First-principles data

| formula | space group | system | functional | result |
|---|---|---|---|---|
| Ti-Pt-Au compound TiPtAu | No. 107 | (1 1 0) facet, 9.4 Å film | PBEsol | surface energy per unit area 1.63 J m⁻² |
| Ba₂Zn₂PAsO | No. 8 | (0 1 0) facet, 6.1 Å film | HSE06 | computed VBM–CBM gap 1.42 eV |
| Ta-W-Mo compound Ta₃W₂Mo₃ | No. 71 | (0 1 0) facet, 4.5 Å film | LDA | electronic DOS in a window of about ±0.2 eV centered on the Fermi energy 1.099 states/eV per atom |
| barium copper tin sulfide (BaCu₂SnS₄) | No. 152 | S-site Br (site 1 of 2), 1 in 12 | r2SCAN+D3(BJ) | cell spin magnetic moment 0.999 Bohr magnetons; largest single-site spin moment (m_max) 0.139 Bohr magnetons |